Computed values

LDA gives CsCl-type lithium fluoride (under 6 GPa pressure) (remark: doubtful: it includes the strain energy of another functional's geometry) a ΔH relative to the NaCl-type structure of 293.5 meV/atom.